First-principles data

Calculations on a Pb dopant on a Ga site in tetragonal Zr-In-Ga compound Zr$_{2}$InGa$_{2}$ (P4/mbm) (1 in 12) with r2SCAN+SOC (remark: doubtful: it includes the strain energy of another functional's geometry) yield a substitution energy of 1.9 eV.
With r2SCAN+D3(BJ), we obtain for a free-standing 2D crystal of monoclinic palladium copper bromide (PdCuBr$_{6}$) (C2/m) (2 layers) an electron affinity (EA) of 6.1 eV.
With DFT-r2SCAN, we obtain for the (100) face of tetragonal lanthanum cobalt antimonide (LaCoSb$_{2}$) (P4/nmm) (4.3 Å film) a surface energy of 0.8 J/m².
Calculations on a sheet of Ag2BrI (P63mc) (3 layers) with r2SCAN+D3(BJ) yield a mean nearest-neighbour (NN) spacing of 2.773 Å, a thickness t measured between outermost atomic centres of 18.27 Å and a mean interlayer spacing ⟨d⟩ of 7.103 Å.
Calculations on monoclinic Hg$_{2}$Mg$_{3}$ZnSSe$_{5}$ (Cm) with DFT-HSE06 yield a mean atomic volume of 26 Å³/atom.
With DFT-r2SCAN, we obtain for a (100) thin film of Au-Cu-Zn compound Au$_{4}$Cu$_{5}$Zn (about 13 Å thick (on the ordered crystal's own axes), with Ag for the outermost Au) a computed bandgap energy of 0.0 eV.
Calculations on L10 TaIr(110) (10.1 Å film) with DFT-HSE06 yield a work function φ of 4.7 eV.
With mTASK, we obtain for TeSeO4 (Pmc21) a computed bandgap energy of 4.7 eV.